HfZr7O16 [P1] was studied in DFT-PBEsol, where its average distance between Zr and its 7 nearest neighbours equals 2.151 Å.